Calculated properties

r2SCAN+rVV10 gives a Si dangling bond (backed by two Si and one Ge, a centre of the Pb family) near the interface of SiO$_2$ on Si$_{0.5}$Ge$_{0.5}$(001) pseudomorphic to Si (0.9 Å into the Si0.5Ge0.5 from interface 1, total charge 0, reaction: Si• + HCl → Si-Cl + H) (remark: one path at one site in one model; a route with other bond changes is lower; the released atom ends up bonded, not free; not checked against measurements) an E$_{TS}$ − E$_{IS}$ of 0.62 eV. HSE06 gives an N dangling bond (backed by two Si) near the interface of Si3N4 on the polar faces of Al0.25Ga0.75N (4.8 Å into the amorphous Si3N4 from interface 2, the N face, (000-1), of Al0.25Ga0.75N against Si3N4, total charge 0, reaction: N-H + H′2 → N-H′ + HH′) (remark: one path at one site in one model; more than one step, with one saddle converged; HSE06 and r2SCAN have different tops; not checked against measurements) an E$_{TS}$ − E$_{IS}$ of 0.98 eV and a reverse energy barrier of 0.98 eV. HSE06 gives V_O near the orthorhombic Hf$_{0.5}$Zr$_{0.5}$O$_2$(100)/amorphous Al$_2$O$_3$ interface (2.1 Å into the orthorhombic Hf0.5Zr0.5O2 from interface 1, total charge +1, reaction: H in the O vacancy → the vacancy + H on a nearby anion) (remark: one path at one site in one model; not checked against measurements) an E$_{TS}$ − E$_{IS}$ of 2.93 eV. r2SCAN+rVV10 gives an unbroken Ga-O bond near the interface between amorphous SiO$_2$ and β-Ga$_2$O$_3$($\bar{2}$01) (0.0 Å into the β-Ga2O3 from interface 1, total charge 0, reaction: Ga-O + HCl → Ga-Cl + H-O) (remark: one path at one site in one model; the bonds that change differ from those named; not checked against measurements) an E$_{TS}$ − E$_{IS}$ of 1.40 eV, a reverse energy barrier of 1.58 eV and a reaction energy, ΔE of -0.18 eV. HISS gives an O₂Si≡Si• centre near the SiO$_2$/Si(001) interface, model 2 (0.9 Å into the amorphous SiO2 from interface 1, total charge 0, reaction: Si-F + H2O → Si-OH + HF) (remark: one path at one site in one model; not checked against measurements) an E$_{TS}$ − E$_{IS}$ of 1.47 eV. r2SCAN+rVV10 gives a vacant O site near the interface of SiO$_2$ on both polar faces of Al$_{0.25}$Ga$_{0.75}$N (5.9 Å into the amorphous SiO2 from interface 1, the metal face, (0001), of Al0.25Ga0.75N against SiO2, total charge 0, reaction: among the atoms of Si-Si + H2, a step that breaks H-H and forms Si-H and Si-H) (remark: one path at one site in one model; a more direct path may be much lower; may include a change elsewhere in the stack; the reactants have a lower arrangement; not checked against measurements) an E$_{TS}$ − E$_{IS}$ of 1.55 eV. HSE06 gives regular Si-O bonding site near the all-amorphous interface of Al$_2$O$_3$ on SiO$_2$ (0.4 Å into the amorphous Al2O3 from interface 1, total charge 0, reaction: Si-O + HF → Si-F + H-O) (remark: one path at one site in one model; an end point may not be fully relaxed; the path dips below its start; not checked against measurements) an E$_{TS}$ − E$_{IS}$ of 1.90 eV and a reaction energy, ΔE of 1.11 eV. RPBE gives a Ge dangling bond (backed by three Ge) near the interface of Al2O3 on Ge(001) (0.7 Å into the Ge from interface 1, the upper (001) face of Ge against Al2O3, total charge 0, reaction: among the atoms of Ge-H + HF, a step that breaks Ge-F, Ge-H, Ge-O, Al-O, O-Al and O-H and forms Ge-O, Ge-O, Ge-F, Al-O, Al-O, Al-F and H-H) (remark: one path at one site in one model; a more direct path may be much lower; an end point may not be fully relaxed; may include a change elsewhere in the stack; more than one step, with one saddle converged; the path dips below its start; not checked against measurements) an E$_{TS}$ − E$_{IS}$ of 0.99 eV.